Formula  Space group  System  Functional  Result  experiment
topaz (Al2SiO4F2)  -  -  HSE06  ion-clamped dielectric constant 2.55; optical refractive index 1.60; optical birefringence 0.010; below-gap reflectance 0.053; α_el 6.99 Å³ per formula unit  refractive index = 1.62 (topaz, single crystal, at 589 nm), size of the birefringence = 0.01 (topaz, at 589 nm)
RuBi4I2  I4/m  -  r2SCAN+rVV10  square root of the per-axis mean-square displacement (MSD) of Ru at 298 K 0.123 angstrom; square root of the per-axis mean-square displacement (MSD) of Bi at 298 K 0.144 angstrom; square root of the per-axis mean-square displacement (MSD) of I at 298 K 0.191 angstrom  -
wurtzite-stannite Cu2HgGeS4  Pmn21  -  r2SCAN  mean optical dielectric constant 9.74  -
ErNiGa  Pnma  -  r2SCAN  electron–phonon coupling constant λ 0.50; proportion of the total e-ph coupling strength λ carried by the three lowest-lying branches 33 %; critical temperature for superconductivity with the 4f electrons treated as nonmagnetic 0.70 K; anisotropic superconducting T_c neglecting 4f magnetic moments 0.75 K; critical temperature T_c from McMillan's formula with 4f magnetism ignored 0.83 K; superconducting T_c^AD with 4f magnetism ignored 0.85 K  -
baddeleyite-type TiO2  -  p-type carriers  HSE06 with spin–orbit coupling  max. power factor/τ (T = 300 K) 20 ×10¹⁰ W/(m K² s); max. power factor/τ (T = 600 K) 45 ×10¹⁰ W/(m K² s); max. power factor/τ (T = 900 K) 63 ×10¹⁰ W/(m K² s)  -
DyCl3  Cmcm  -  r2SCAN+rVV10  rate of change of the top mode's frequency with pressure 4.0 cm-1/GPa; mode Grüneisen parameter γ of the highest optical phonon 0.35; lowest mode Grüneisen parameter γ_i, excluding modes below 50 cm-1 0.21; K 25 GPa  -
La3BiO6  R-3  p-type carriers  HSE06 with spin–orbit coupling  max. power factor/τ (T = 300 K) 11 ×10¹⁰ W/(m K² s); max. power factor/τ (T = 600 K) 12 ×10¹⁰ W/(m K² s); max. power factor/τ (T = 900 K) 11 ×10¹⁰ W/(m K² s)  -
delafossite CuGaO2  -  -  r2SCAN  a-axis thermal pressure coefficient at 300 K 3.4 MPa/K; b-axis thermal pressure coefficient at 300 K 3.4 MPa/K; ∂P_c/∂T at constant strain at 300 K 3.2 MPa/K  -